Calculated properties

[r²SCAN] Tl2Si2O5 (space group Fm-3m), (100) surface: surface energy per unit area = 0.23 J m⁻²